Relaxed structures from a DFT study of interstitial C near the interface of nitrided SiO2 on 4H-SiC(11-20)

They can include metastable forms and reference structures, such as a clean host or a free molecule. Learned potentials proposed many of the starting structures, and made any amorphous part.

A periodic cell (C137H8N24O120Si214, charge +2), relaxed in HSE06:
503
Lattice="10.6618 10.0772 0 -10.6618 10.0772 0 0.2082 1.0451 27.3764" pbc="T T T"
C 0.321 4.617 0.07
Si -1.148 5.661 0.526
C -7.798 12.022 0.505
Si -7.965 10.085 0.605
Si 2.632 10.241 0.611
C 2.724 12.196 0.579
Si -4.479 7.825 0.694
Si 6.211 7.809 0.728
C -4.361 9.697 0.722
C 6.309 9.684 0.711
Si -2.647 10.482 0.734
Si 8.018 10.479 0.718
Si 0.951 12.95 0.654
Si -0.714 15.447 0.69
Si 4.626 5.277 0.811
Si 0.908 7.866 0.776
Si -4.353 12.931 0.788
Si 6.249 12.927 0.79
Si 4.575 15.348 0.79
Si 0.928 17.866 0.791
N 1.263 4.366 0.905
N -4.466 4.597 0.921
N -6.033 7.02 0.921
N 4.635 7.02 0.928
N -0.733 7.275 0.885
N -9.631 9.562 0.867
N 1.003 9.607 0.879
N -2.786 12.228 0.927
N 7.851 12.236 0.905
N -4.431 14.674 0.921
N 0.872 14.708 0.872
N -0.658 17.194 0.927
Si 1.31 2.61 0.98
C 0.053 2.074 2.127
Si -1.77 2.799 2.147
C -1.733 4.703 2.082
C -3.464 7.177 2.145
C 3.622 9.651 2.135
C 8.97 9.692 2.149
C -1.719 14.737 2.142
Si 0.088 0.158 2.192
Si -3.538 5.287 2.22
C 1.863 7.146 2.215
C 7.209 7.166 2.171
Si -7.002 7.709 2.235
Si 3.659 7.755 2.215
Si -1.716 7.869 2.229
C -7.018 9.614 2.155
C -1.708 9.738 2.184
Si -5.267 10.316 2.225
Si 0.077 10.326 2.197
Si 5.382 10.334 2.21
C 0.049 12.205 2.154
Si 3.582 12.81 2.213
Si -1.735 12.851 2.201
C 3.58 14.707 2.235
Si 1.815 15.329 2.222
Si -3.478 15.358 2.224
C 1.883 17.209 2.236
Si -1.68 17.858 2.2
C 3.641 4.63 2.272
Si 1.927 5.304 2.337
C -5.272 12.206 2.253
C 5.35 12.214 2.253
Si -6.983 12.821 2.294
C 0.932 4.63 3.743
Si -0.848 5.307 3.708
C -0.83 7.197 3.747
Si -4.366 7.794 3.746
Si 6.309 7.799 3.747
C -4.367 9.686 3.747
C 6.297 9.691 3.732
Si -7.929 10.26 3.727
Si 2.727 10.293 3.724
Si 8.079 10.324 3.733
C -7.953 12.177 3.736
C 2.699 12.188 3.737
C 8.089 12.237 3.73
Si 0.926 12.824 3.741
Si -0.832 15.353 3.743
Si 0.946 2.744 3.786
C -4.375 4.653 3.772
Si 4.543 5.282 3.812
C -6.136 7.156 3.786
C 4.522 7.174 3.775
Si 0.954 7.805 3.772
C -9.712 9.669 3.754
C 0.944 9.686 3.751
Si -2.591 10.34 3.761
C -2.588 12.233 3.771
Si -4.362 12.846 3.793
Si 6.276 12.837 3.765
C -4.352 14.735 3.781
C 0.939 14.714 3.765
Si 4.491 15.336 3.778
C -0.825 17.256 3.763
Si 0.966 17.844 3.772
C 0.053 2.121 5.278
Si -1.721 2.765 5.288
C 3.612 4.637 5.302
C -1.712 4.654 5.252
Si -3.494 5.282 5.3
Si 1.839 5.277 5.312
C -3.479 7.174 5.276
C 1.846 7.167 5.286
C 7.182 7.176 5.283
Si -7.035 7.783 5.308
Si -1.71 7.804 5.3
Si 3.628 7.799 5.304
C -7.04 9.677 5.273
C -1.711 9.689 5.286
C 3.621 9.683 5.268
C 8.95 9.689 5.273
Si -10.598 10.299 5.297
Si -5.261 10.309 5.29
Si 0.065 10.317 5.3
Si 5.402 10.314 5.28
C -5.272 12.207 5.295
C 0.057 12.207 5.286
C 5.393 12.207 5.287
Si -7.042 12.826 5.309
Si -1.711 12.84 5.311
Si 3.607 12.82 5.285
C -1.711 14.727 5.287
C 3.609 14.708 5.3
Si 1.833 15.34 5.301
Si -3.478 15.361 5.314
C 1.85 17.238 5.299
Si -1.706 17.873 5.298
Si 0.949 2.753 6.832
C -4.379 4.647 6.826
C 0.944 4.64 6.819
Si -0.828 5.281 6.815
Si 4.507 5.277 6.846
C -6.149 7.168 6.835
C -0.819 7.172 6.818
C 4.51 7.171 6.831
Si -4.376 7.796 6.821
Si 0.955 7.798 6.83
Si 6.287 7.799 6.823
C -9.709 9.681 6.829
C -4.378 9.684 6.817
C 0.954 9.682 6.83
C 6.284 9.686 6.812
Si -7.935 10.308 6.826
Si -2.602 10.319 6.831
Si 2.728 10.315 6.823
Si 8.059 10.318 6.821
C -7.941 12.204 6.824
C -2.609 12.212 6.835
C 2.724 12.205 6.823
C 8.056 12.214 6.817
Si -4.382 12.837 6.838
Si 0.948 12.831 6.829
Si 6.276 12.836 6.827
C -4.381 14.725 6.833
C 0.949 14.718 6.831
Si 4.503 15.348 6.835
Si -0.821 15.356 6.831
C -0.818 17.251 6.825
Si 0.957 17.866 6.833
C -1.718 4.645 8.345
C -3.483 7.172 8.343
C 1.846 7.17 8.348
C 7.178 7.173 8.346
C 5.386 12.212 8.349
C 0.055 2.129 8.351
Si -1.721 2.756 8.365
C 3.61 4.644 8.363
Si -3.492 5.28 8.362
Si 1.837 5.277 8.365
Si -7.041 7.794 8.373
Si -1.71 7.796 8.359
Si 3.621 7.798 8.371
C -7.046 9.685 8.358
C -1.711 9.684 8.358
C 3.616 9.686 8.356
C 8.949 9.686 8.352
Si -5.27 10.317 8.356
Si 0.063 10.315 8.378
Si 5.392 10.319 8.352
C -5.278 12.211 8.354
C 0.057 12.207 8.358
Si -7.051 12.833 8.375
Si -1.718 12.834 8.376
Si 3.61 12.833 8.369
C -1.717 14.722 8.36
C 3.613 14.722 8.362
Si -3.489 15.358 8.37
Si 1.838 15.351 8.367
C 1.848 17.246 8.354
Si -1.709 17.873 8.36
Si 0.062 20.389 8.375
Si 0.936 2.751 9.901
C -4.383 4.65 9.89
C 0.942 4.64 9.886
Si -0.834 5.273 9.894
Si 4.505 5.28 9.9
C -6.144 7.176 9.902
C -0.815 7.168 9.879
C 4.517 7.176 9.899
Si -4.37 7.799 9.883
Si 0.961 7.794 9.888
Si 6.292 7.8 9.884
C -9.71 9.682 9.915
C -4.378 9.687 9.875
C 0.953 9.682 9.917
C 6.283 9.688 9.873
Si -7.935 10.313 9.909
Si -2.602 10.318 9.9
Si 2.728 10.315 9.908
Si 8.059 10.318 9.895
C -7.948 12.209 9.907
C -2.615 12.211 9.906
C 2.716 12.21 9.907
C 8.046 12.211 9.897
Si -4.39 12.839 9.892
Si 0.938 12.829 9.904
Si 6.27 12.839 9.887
C -4.384 14.727 9.895
C 0.943 14.718 9.894
Si -0.832 15.35 9.903
Si 4.505 15.356 9.898
C -0.815 17.246 9.883
Si 0.962 17.869 9.891
C 0.043 2.126 11.425
C -1.735 4.639 11.43
C 3.622 4.655 11.425
Si -3.507 5.285 11.431
Si 1.838 5.266 11.42
C -3.477 7.18 11.403
C 1.857 7.172 11.399
C 7.184 7.181 11.405
Si -7.025 7.797 11.448
Si -1.692 7.798 11.416
Si 3.636 7.798 11.446
C -7.046 9.694 11.446
C -1.717 9.69 11.432
C 3.616 9.694 11.445
C 8.944 9.691 11.427
Si -5.259 10.322 11.408
Si 5.402 10.323 11.407
C -5.278 12.223 11.412
C 0.044 12.204 11.431
C 5.384 12.224 11.41
C -1.735 14.716 11.439
C 3.623 14.733 11.426
Si 1.838 15.343 11.426
Si -3.506 15.363 11.436
C 1.858 17.249 11.405
Si -1.692 17.875 11.419
Si -1.74 2.745 11.452
Si 0.059 10.307 11.473
Si -7.066 12.84 11.454
Si -1.738 12.822 11.46
Si 3.596 12.841 11.453
Si 0.058 20.384 11.469
Si -0.814 5.283 12.943
C -0.766 7.169 12.936
C -4.363 9.692 12.939
C 6.297 9.692 12.94
C -0.766 17.247 12.941
Si 0.891 2.719 12.994
C 0.932 4.622 12.955
Si 4.485 5.289 12.987
C -6.101 7.172 13.009
C 4.559 7.172 13.006
Si -4.336 7.796 12.963
Si 1 7.789 12.954
Si 6.324 7.797 12.963
Si -7.956 10.337 12.992
Si -2.587 10.299 13.002
Si 2.708 10.338 12.992
Si 8.072 10.299 12.996
C -7.996 12.221 13.024
C -2.641 12.203 13.029
C 2.668 12.221 13.025
C 8.02 12.204 13.022
Si -4.409 12.848 12.969
Si 0.892 12.796 13
Si 6.252 12.847 12.967
C -4.393 14.738 13.006
C 0.932 14.7 12.964
C 6.269 14.737 13.002
Si -0.815 15.361 12.951
Si 4.484 15.367 12.988
Si 1.002 17.865 12.961
C 0.954 9.677 13.065
C 0.952 19.754 13.061
N 2.018 7.104 14.208
N -5.444 12.22 14.232
N 5.222 12.216 14.236
N 2.022 17.182 14.218
N -0.09 2.003 14.296
N 3.491 4.625 14.289
N -3.328 7.137 14.251
N -1.645 9.577 14.328
N 9.01 9.578 14.322
N -0.088 12.079 14.305
N 3.492 14.702 14.293
N -3.33 17.215 14.251
Si -3.414 5.381 14.449
Si 1.886 5.372 14.384
Si -1.719 7.817 14.413
Si -5.319 10.46 14.351
Si 5.345 10.455 14.358
Si 1.884 15.45 14.395
Si -1.722 17.894 14.415
Si -1.667 2.768 14.516
C -1.657 4.671 14.527
Si -7.07 7.825 14.473
Si 3.585 7.824 14.467
C -7.013 9.69 14.463
C 3.649 9.688 14.462
Si -1.666 12.844 14.524
Si -7.02 12.953 14.456
Si 3.644 12.952 14.456
C -1.662 14.747 14.535
Si -3.418 15.461 14.456
Si -0.069 20.408 14.542
Si -0.06 10.33 14.555
H -7.519 10.048 15.369
H 3.142 10.046 15.368
O -4.326 10.129 15.565
O 6.325 10.103 15.579
O 0.925 5.16 15.698
O -1.008 7.115 15.717
O 0.918 15.241 15.708
O -1.016 17.193 15.723
O -4.198 4.934 15.786
H -2.243 12.347 15.79
H 8.417 12.349 15.783
O -4.208 15.034 15.797
Si -0.67 5.51 15.891
O -6.493 7.341 15.91
O 4.141 7.329 15.907
Si -0.679 15.587 15.903
O -7.515 12.607 15.983
O 3.144 12.608 15.982
O 0.444 9.906 16.072
O 0.421 19.981 16.058
O 4.139 4.691 17.1
Si -4.273 10.044 17.146
O 4.155 14.761 17.104
Si 6.352 10.005 17.162
Si -4.945 15.145 17.212
Si 5.736 15.124 17.206
O -1.089 5.088 17.392
Si -6.012 7.601 17.429
Si 4.59 7.599 17.433
Si -7.342 13.411 17.398
Si 3.331 13.406 17.399
O -1.115 15.158 17.399
O -5.498 9.117 17.623
O 5.081 9.126 17.619
O 7.717 9.312 17.602
O -2.87 9.412 17.555
O -4.818 6.559 17.745
Si 0.532 9.981 17.706
Si 0.507 20.036 17.689
O 5.801 6.579 17.758
O -4.288 11.517 17.752
O 6.39 11.48 17.762
O 0.412 1.426 18.114
O 1.879 3.579 18.059
O 0.411 11.53 18.11
O 1.903 13.662 18.078
O -8.747 9.375 18.215
O -4.275 14.099 18.234
O 6.402 14.068 18.221
O 1.932 9.417 18.281
O 3.385 7.319 18.472
O -6.462 12.611 18.506
O 4.211 12.587 18.491
O 3.46 17.422 18.488
O -0.622 19.238 18.543
O -0.591 9.174 18.564
Si 5.816 12.642 18.693
Si -4.854 12.669 18.699
Si 0.922 2.664 18.986
Si -0.805 5.008 18.974
Si -2.143 9.319 18.982
Si 8.495 9.282 19.006
Si 0.941 12.749 19.003
Si -0.792 15.107 18.978
Si -7.938 8.513 19.32
O 0.434 16.113 19.326
O -0.39 3.508 19.395
O 0.421 5.982 19.406
Si 2.698 8.479 19.359
O -0.353 13.616 19.417
O -2.786 8.033 19.71
O -2.088 5.484 19.845
O -2.777 18.102 19.81
O 8.236 10.586 19.942
O -2.046 15.574 19.9
O -6.791 9.413 20.014
O -2.421 10.592 19.954
O 3.901 9.27 20.087
O -4.366 12.429 20.203
O 6.283 12.408 20.205
O 1.781 12.25 20.287
O -8.896 12.288 20.284
O 1.726 7.891 20.522
O 1.782 17.985 20.491
Si -2.296 6.861 20.68
Si 0.661 16.863 20.743
Si 0.598 6.78 20.802
Si -2.229 16.94 20.767
Si 7.172 11.282 20.947
Si -3.484 11.301 20.952
O -0.853 7.369 21.245
O -0.763 17.469 21.238
Si -6.161 9.854 21.424
O -4.568 10.178 21.434
O 6.109 10.154 21.448
Si 4.53 9.773 21.475
Si 2.322 11.907 21.749
Si -8.34 11.966 21.741
O 3.709 11.106 21.833
O -6.929 11.213 21.817
O -3.347 6.629 21.876
O 1.041 15.801 21.913
O 0.953 5.784 22.044
O -3.199 16.709 22.034
O 8.014 12.045 22.111
O -2.64 12.058 22.117
O -6.507 8.663 22.464
O 1.151 11.046 22.481
O -9.483 11.082 22.486
O 2.59 3.222 22.637
O 4.285 8.598 22.561
O 2.636 13.227 22.64
O -0.995 14.216 22.637
O -1.072 4.158 22.706
O 6.886 14.291 22.82
Si -2.347 13.374 23.024
Si 8.219 13.375 23.014
O -3.672 14.312 22.953
Si -4.001 5.795 23.098
Si 0.176 15.24 23.162
Si 0.088 5.169 23.263
Si -3.825 15.89 23.29
O -5.516 6.346 23.36
O 5.298 6.316 23.567
Si -5.893 7.897 23.731
Si 4.917 7.886 23.851
O -4.507 8.637 24.043
O -0.476 16.446 23.994
O 6.361 8.54 24.099
Si 0.98 10.844 24.071
Si -9.69 10.88 24.069
Si 2.284 3.403 24.203
O -0.575 6.293 24.203
Si 2.293 13.455 24.198
O 1.185 14.608 24.247
O 1.133 4.52 24.327
O -0.572 10.72 24.441
O 10.072 10.838 24.392
O -3.196 6.024 24.484
O -8.896 9.586 24.57
O 1.843 9.577 24.552
O -2.07 12.895 24.557
O 8.422 12.899 24.563
O -2.977 16.084 24.67
O -1.995 8.337 24.773
O -9.009 12.139 24.847
O 1.62 12.125 24.827
Si -1.874 6.755 25.001
O -6.84 8.109 25.037
O -3.2 10.623 24.972
O 3.956 8.199 25.14
Si -3.405 9.043 25.104
O 7.524 10.518 25.065
O -7.079 13.839 25.097
O 3.576 13.806 25.107
Si -1.565 16.745 25.119
O -1.779 18.347 25.06
Si 7.422 8.926 25.217
Si -1.814 11.432 25.17
Si 8.819 11.46 25.176
Si -7.913 9.089 25.738
Si 2.805 9.156 25.769
O -1.812 6.43 26.589
O 6.917 8.382 26.649
O -3.806 8.493 26.57
O -7.27 10.356 26.607
O 3.358 10.454 26.636
Si -6.537 14.046 26.587
Si 4.033 14.06 26.626
O -1.135 16.209 26.592
H 0.335 4.913 26.655
O 1.841 8.342 26.81
O -1.546 11.375 26.762
O 9.161 11.463 26.758
O 5.587 13.547 26.841
O -4.999 13.556 26.814
H 0.413 13.681 26.8
O 1.83 18.377 26.804
O 4.103 5.569 26.919
O 4.106 15.684 26.862
H -4.686 11.1 27.21
H 5.976 11.069 27.196

A periodic cell (C137H8N24O120Si214, charge +1, net moment 1 μB), relaxed in HSE06:
503
Lattice="10.6618 10.0772 0 -10.6618 10.0772 0 0.2082 1.0451 27.3764" pbc="T T T"
C 0.403 4.542 -0.002
Si -1.08 5.509 0.519
C -7.864 12.081 0.527
Si -7.992 10.146 0.602
Si 2.628 10.231 0.618
C 2.72 12.192 0.585
Si -4.477 7.819 0.699
Si 6.211 7.809 0.734
C -4.363 9.691 0.722
C 6.309 9.684 0.717
Si -2.649 10.473 0.735
Si 8.016 10.483 0.727
Si 0.95 12.949 0.658
Si -0.711 15.452 0.695
Si 4.626 5.275 0.824
Si 0.915 7.826 0.786
Si -4.367 12.925 0.795
Si 6.252 12.925 0.798
Si 4.577 15.348 0.796
Si 0.927 17.887 0.795
Si 1.174 2.771 0.857
N 1.425 4.475 0.899
N -4.468 4.594 0.927
N -6.036 7.02 0.921
N 4.64 7.024 0.935
N -0.702 7.173 0.887
N -9.644 9.577 0.867
N 1.001 9.584 0.879
N -2.793 12.22 0.927
N 7.846 12.233 0.918
N -4.423 14.671 0.926
N 0.874 14.709 0.873
N -0.657 17.199 0.928
C 0.05 2.109 2.138
C -1.741 4.684 2.109
C -3.463 7.169 2.146
C -7.028 9.628 2.146
C 3.624 9.652 2.141
C -1.716 14.735 2.142
Si 0.087 0.199 2.186
Si -1.762 2.792 2.163
Si -3.528 5.281 2.223
C 1.88 7.155 2.239
C 7.214 7.165 2.175
Si -7.007 7.723 2.228
Si -1.698 7.822 2.202
Si 3.664 7.754 2.226
C -1.702 9.709 2.17
C 8.971 9.698 2.155
Si -5.275 10.323 2.22
Si 0.077 10.31 2.192
Si 5.382 10.335 2.214
C 0.047 12.196 2.152
Si -1.739 12.845 2.197
Si 3.58 12.81 2.217
C 3.578 14.707 2.237
Si 1.816 15.334 2.222
Si -3.476 15.355 2.227
C 1.88 17.215 2.236
Si -1.678 17.866 2.202
C 3.665 4.634 2.296
Si 1.939 5.305 2.338
C -5.289 12.208 2.256
C 5.347 12.214 2.26
Si -7.025 12.817 2.253
Si -0.839 5.297 3.709
C -0.826 7.19 3.748
Si -4.363 7.792 3.739
C -4.369 9.684 3.742
C 6.297 9.69 3.737
Si -7.933 10.275 3.721
Si -2.589 10.326 3.749
Si 2.725 10.291 3.725
Si 8.078 10.325 3.737
C -7.957 12.183 3.735
C 2.697 12.187 3.741
C 8.08 12.232 3.743
Si 0.923 12.822 3.739
Si -0.831 15.353 3.742
Si 0.939 2.749 3.762
C 0.94 4.639 3.76
C -4.38 4.653 3.776
Si 4.552 5.275 3.816
C -6.138 7.161 3.781
C 4.531 7.173 3.785
Si 0.961 7.802 3.773
Si 6.311 7.798 3.75
C -9.716 9.677 3.751
C 0.943 9.686 3.755
C -2.589 12.224 3.766
Si -4.37 12.841 3.784
Si 6.275 12.838 3.77
C -4.341 14.732 3.789
C 0.939 14.714 3.765
Si 4.491 15.339 3.777
C -0.824 17.256 3.765
Si 0.965 17.856 3.769
Si 0.065 0.231 5.293
C 0.055 2.127 5.28
Si -1.718 2.764 5.29
C 3.616 4.638 5.309
C -1.712 4.653 5.26
Si -3.492 5.281 5.298
Si 1.839 5.275 5.312
C -3.479 7.173 5.275
C 1.849 7.168 5.295
C 7.186 7.175 5.288
Si -7.035 7.788 5.302
Si -1.708 7.8 5.292
Si 3.63 7.796 5.306
C -7.042 9.679 5.27
C -1.711 9.686 5.283
C 3.621 9.683 5.272
C 8.952 9.688 5.277
Si -5.262 10.31 5.283
Si 0.064 10.315 5.297
Si 5.401 10.313 5.281
C -5.273 12.207 5.295
C 0.055 12.206 5.287
C 5.389 12.207 5.293
Si -7.048 12.825 5.295
Si -1.714 12.836 5.305
Si 3.605 12.821 5.285
C -1.707 14.725 5.289
C 3.607 14.71 5.301
Si 1.832 15.343 5.298
Si -3.473 15.359 5.316
C 1.849 17.241 5.297
Si -1.704 17.875 5.298
Si 0.947 2.753 6.827
C -4.38 4.647 6.828
C 0.946 4.641 6.828
Si -0.827 5.279 6.814
Si 4.507 5.276 6.845
C -6.15 7.169 6.833
C -0.818 7.172 6.819
C 4.513 7.171 6.837
Si -4.376 7.796 6.816
Si 0.956 7.796 6.83
Si 6.289 7.798 6.823
C -9.709 9.682 6.829
C -4.379 9.684 6.815
C 0.953 9.683 6.832
C 6.284 9.685 6.815
Si -7.935 10.311 6.82
Si -2.603 10.318 6.825
Si 2.728 10.314 6.822
Si 8.06 10.319 6.82
C -7.941 12.205 6.824
C -2.609 12.211 6.834
C 2.722 12.206 6.825
C 8.054 12.214 6.822
Si -4.384 12.836 6.833
Si 0.947 12.831 6.826
Si 6.276 12.836 6.827
C -4.379 14.725 6.837
C 0.95 14.719 6.832
Si 4.503 15.35 6.832
Si -0.82 15.355 6.829
C -0.817 17.25 6.827
Si 0.958 17.869 6.829
C -1.718 4.645 8.349
C -3.483 7.172 8.343
C 7.179 7.173 8.349
C 0.055 2.129 8.354
Si -1.721 2.756 8.365
C 3.611 4.645 8.367
Si -3.492 5.28 8.36
Si 1.837 5.276 8.365
C 1.847 7.17 8.352
Si -7.04 7.795 8.368
Si -1.709 7.795 8.354
Si 3.622 7.798 8.37
C -7.047 9.686 8.357
C -1.712 9.684 8.357
C 3.616 9.686 8.359
C 8.949 9.686 8.354
Si -5.27 10.318 8.351
Si 0.063 10.315 8.375
Si 5.392 10.319 8.351
C -5.278 12.211 8.354
C 0.056 12.207 8.359
C 5.385 12.212 8.352
Si -7.052 12.833 8.37
Si -1.719 12.833 8.372
Si 3.609 12.833 8.367
C -1.716 14.722 8.361
C 3.613 14.722 8.363
Si -3.489 15.358 8.369
Si 1.838 15.352 8.365
C 1.848 17.247 8.354
Si -1.708 17.873 8.359
Si 0.062 20.39 8.372
Si 0.936 2.751 9.899
C -4.384 4.65 9.891
C 0.942 4.64 9.89
Si -0.833 5.273 9.893
Si 4.505 5.28 9.899
C -6.144 7.176 9.9
C -0.815 7.168 9.88
C 4.518 7.176 9.902
Si -4.369 7.799 9.879
Si 0.961 7.793 9.887
Si 6.293 7.8 9.883
C -9.71 9.682 9.916
C -4.378 9.687 9.874
C 0.952 9.682 9.918
C 6.283 9.687 9.875
Si -7.935 10.313 9.905
Si -2.602 10.317 9.896
Si 2.727 10.315 9.906
Si 8.059 10.318 9.893
C -7.947 12.209 9.908
C -2.616 12.211 9.906
C 2.716 12.21 9.908
C 8.046 12.211 9.9
Si -4.391 12.839 9.889
Si 0.937 12.829 9.902
Si 6.27 12.839 9.886
C -4.384 14.727 9.897
C 0.944 14.718 9.894
Si -0.832 15.35 9.901
Si 4.505 15.357 9.895
C -0.815 17.246 9.885
Si 0.962 17.869 9.889
C 0.043 2.126 11.427
C -1.735 4.639 11.432
C 3.622 4.655 11.427
Si -3.507 5.285 11.429
Si 1.838 5.266 11.42
C -3.477 7.181 11.402
C 1.857 7.173 11.402
C 7.185 7.181 11.407
Si -7.025 7.797 11.445
Si -1.692 7.798 11.413
Si 3.636 7.798 11.445
C -7.046 9.694 11.445
C -1.717 9.69 11.431
C 3.616 9.694 11.446
C 8.944 9.69 11.429
Si -5.259 10.323 11.404
Si 5.402 10.323 11.406
C -5.278 12.224 11.412
C 0.044 12.204 11.431
C 5.384 12.224 11.412
C -1.734 14.716 11.44
C 3.623 14.733 11.426
Si 1.838 15.343 11.424
Si -3.506 15.363 11.435
C 1.858 17.25 11.405
Si -1.691 17.875 11.418
Si -1.74 2.745 11.451
Si 0.059 10.308 11.47
Si -7.067 12.84 11.451
Si -1.739 12.822 11.457
Si 3.596 12.841 11.45
Si 0.058 20.384 11.467
Si -0.814 5.284 12.941
C -0.766 7.169 12.936
C -4.364 9.692 12.938
C 6.297 9.693 12.941
Si -0.815 15.36 12.95
C -0.765 17.247 12.942
Si 0.89 2.719 12.993
C 0.932 4.623 12.957
Si 4.484 5.289 12.987
C -6.101 7.172 13.007
C 4.559 7.172 13.008
Si -4.336 7.797 12.96
Si 1 7.789 12.954
Si 6.325 7.797 12.963
Si -7.955 10.337 12.99
Si -2.587 10.299 12.998
Si 2.708 10.338 12.99
Si 8.073 10.299 12.995
C -7.997 12.221 13.025
C -2.641 12.204 13.028
C 2.667 12.221 13.025
C 8.02 12.204 13.024
Si -4.41 12.849 12.967
Si 0.891 12.796 12.998
Si 6.251 12.847 12.966
C -4.393 14.738 13.007
C 0.932 14.701 12.964
C 6.269 14.737 13.002
Si 4.484 15.367 12.986
Si 1.003 17.865 12.959
C 0.954 9.677 13.066
C 0.953 19.754 13.063
N 2.018 7.104 14.211
N -5.444 12.22 14.232
N 5.222 12.216 14.238
N 2.023 17.182 14.218
N -0.09 2.003 14.298
N 3.49 4.625 14.291
N -3.329 7.137 14.251
N -1.646 9.577 14.328
N 9.011 9.578 14.325
Si -5.319 10.461 14.348
N -0.088 12.079 14.305
N 3.492 14.703 14.293
N -3.329 17.215 14.253
Si -3.415 5.382 14.446
Si 1.885 5.373 14.385
Si -1.719 7.817 14.41
Si 5.345 10.455 14.356
Si 1.885 15.45 14.393
Si -1.721 17.894 14.415
Si -1.667 2.768 14.515
C -1.659 4.671 14.526
Si -7.069 7.824 14.469
Si 3.585 7.824 14.467
C -7.012 9.689 14.462
C 3.648 9.688 14.463
Si -1.667 12.844 14.522
Si -7.021 12.953 14.454
Si 3.644 12.952 14.454
C -1.662 14.747 14.535
Si -3.417 15.461 14.454
Si -0.068 20.409 14.542
Si -0.062 10.33 14.552
H -7.519 10.047 15.367
H 3.142 10.046 15.368
O -4.326 10.13 15.563
O 6.324 10.1 15.579
O 0.923 5.162 15.7
O -1.01 7.116 15.717
O 0.919 15.241 15.707
O -1.015 17.192 15.724
O -4.199 4.936 15.786
H -2.243 12.348 15.789
H 8.418 12.352 15.783
O -4.205 15.035 15.798
Si -0.673 5.51 15.888
O -6.49 7.34 15.906
O 4.141 7.332 15.908
Si -0.678 15.586 15.901
O -7.514 12.607 15.983
O 3.142 12.608 15.98
O 0.44 9.909 16.073
O 0.423 19.985 16.061
O 4.14 4.691 17.1
Si -4.274 10.045 17.143
O 4.153 14.76 17.104
Si 6.354 10.004 17.161
Si -4.944 15.146 17.212
Si 5.734 15.124 17.204
O -1.099 5.084 17.386
Si -6.014 7.601 17.425
Si 4.59 7.6 17.433
Si -7.342 13.412 17.397
Si 3.329 13.404 17.397
O -1.112 15.156 17.398
O -5.499 9.116 17.62
O 5.084 9.126 17.623
O 7.719 9.312 17.602
O -2.87 9.414 17.553
O -4.821 6.558 17.745
Si 0.529 9.981 17.706
Si 0.509 20.042 17.692
O 5.801 6.579 17.759
O -4.291 11.517 17.75
O 6.392 11.481 17.759
O 0.412 1.431 18.118
O 1.88 3.583 18.058
O 0.411 11.528 18.116
O 1.903 13.659 18.08
O -8.745 9.383 18.221
O -4.276 14.099 18.234
O 6.4 14.067 18.219
O 1.931 9.415 18.276
O 3.385 7.32 18.472
O -6.463 12.612 18.506
O 4.211 12.583 18.486
O 3.454 17.422 18.479
O -0.621 19.242 18.543
O -0.593 9.173 18.562
Si 5.815 12.641 18.69
Si -4.855 12.668 18.699
Si 0.923 2.671 18.99
Si -0.812 5.014 18.968
Si -2.146 9.318 18.981
Si 8.497 9.284 19.007
Si 0.943 12.748 19.009
Si -0.789 15.107 18.978
Si -7.935 8.513 19.32
O 0.438 16.112 19.326
O -0.389 3.517 19.395
O 0.41 5.999 19.386
Si 2.695 8.48 19.358
O -0.352 13.617 19.419
O -2.797 8.034 19.704
O -2.094 5.487 19.841
O -2.774 18.103 19.809
O 8.236 10.589 19.94
O -2.043 15.577 19.897
O -6.78 9.399 20.015
O -2.42 10.592 19.951
O 3.896 9.272 20.086
O -4.365 12.428 20.202
O 6.281 12.407 20.201
O -8.895 12.297 20.287
O 1.783 12.251 20.293
O 1.719 7.895 20.517
O 1.785 17.983 20.49
Si -2.306 6.863 20.679
Si 0.663 16.862 20.744
Si 0.587 6.786 20.789
Si -2.227 16.941 20.769
Si 7.17 11.282 20.946
Si -3.482 11.302 20.953
O -0.861 7.379 21.232
O -0.759 17.472 21.234
Si -6.157 9.85 21.427
O 6.109 10.15 21.439
O -4.564 10.177 21.433
Si 4.53 9.771 21.475
Si -8.336 11.97 21.744
O 3.714 11.107 21.831
O -6.927 11.21 21.802
Si 2.326 11.906 21.757
O -3.356 6.629 21.873
O 1.041 15.799 21.913
O 0.938 5.777 22.017
O -3.195 16.707 22.033
O 8.006 12.046 22.111
O -2.635 12.061 22.112
O -6.502 8.666 22.471
O 1.158 11.039 22.486
O -9.481 11.089 22.485
O 2.612 3.221 22.637
O 4.292 8.595 22.558
O 2.639 13.225 22.646
O -0.99 14.215 22.64
O -1.079 4.149 22.689
O 6.88 14.295 22.816
Si -2.344 13.372 23.027
Si 8.211 13.377 23.015
O -3.667 14.313 22.952
Si -4.005 5.8 23.105
Si 0.079 5.165 23.245
Si 0.178 15.241 23.167
Si -3.82 15.891 23.294
O -5.521 6.351 23.368
O 5.303 6.317 23.562
Si -5.887 7.905 23.744
Si 4.925 7.887 23.854
O -4.489 8.627 24.037
O -0.474 16.449 23.992
O 6.372 8.536 24.093
Si 0.984 10.839 24.078
Si -9.689 10.891 24.071
Si 2.295 3.413 24.203
O -0.588 6.29 24.174
Si 2.296 13.455 24.206
O 1.191 14.612 24.247
O 1.138 4.526 24.292
O -0.569 10.716 24.436
O 10.072 10.851 24.391
O -3.197 6.023 24.485
O -8.893 9.597 24.568
O 1.853 9.578 24.56
O -2.069 12.887 24.556
O 8.415 12.903 24.561
O -2.969 16.084 24.669
O -1.983 8.319 24.799
O 1.616 12.128 24.829
O -9.008 12.151 24.84
Si -1.866 6.733 25.023
O -6.829 8.141 25.047
O -3.192 10.608 24.965
O 3.97 8.211 25.138
Si -3.393 9.028 25.112
O 7.526 10.521 25.053
O 3.577 13.803 25.113
O -7.084 13.861 25.103
Si -1.561 16.749 25.123
O -1.776 18.35 25.059
Si 7.425 8.931 25.22
Si -1.812 11.423 25.172
Si 8.818 11.467 25.18
Si -7.909 9.119 25.749
Si 2.817 9.158 25.78
H 0.787 5.233 26.351
O -1.808 6.378 26.594
O 6.92 8.39 26.65
O -3.815 8.485 26.571
O -7.285 10.396 26.608
O 3.367 10.464 26.635
Si -6.567 14.055 26.613
Si 4.033 14.056 26.636
O -1.127 16.213 26.592
O 1.869 8.338 26.817
O -1.545 11.371 26.76
O 9.151 11.46 26.76
O -5.026 13.542 26.831
O 5.587 13.543 26.848
H 0.415 13.684 26.801
O 1.833 18.398 26.807
O 4.143 5.587 26.905
O 4.105 15.681 26.867
H -4.689 11.093 27.209
H 5.974 11.068 27.203
